{"compound": "LiNiBi2", "space_group": "P-3m1", "system": "(10-10) surface, no spin", "method": "DFT-r2SCAN", "work function φ [eV]": 4.1}
{"compound": "(011)-oriented copper(II) chromate surface", "space_group": "Cmcm, No. 63", "method": "DFT-PBEsol", "work function φ [eV]": 7.0}